{"compound": "triclinic P3 Ru1", "space_group": "P-1", "method": "rev-vdW-DF2", "remark": "not checked against measurements", "enthalpy of formation at 298 K from solid Ru and black phosphorus (harmonic approximation) [eV per atom]": -0.538}
{"compound": "L12 Zr3Al", "system": "single-crystalline, specularity parameter p = 0, average over crystal orientations", "method": "r2SCAN + a Boltzmann size-effect model", "remark": "not checked against measurements; its bulk resistivity comes from a calculation that missed its lab check", "resistivity at 295 K for a film thickness of 5 nm [μΩ-cm]": 49.8, "resistivity at 295 K for a film thickness of 10 nm [μΩ-cm]": 42.5, "resistivity at 295 K for a film thickness of 20 nm [μΩ-cm]": 39.0, "resistivity at 295 K for a film thickness of 50 nm [μΩ-cm]": 37.1}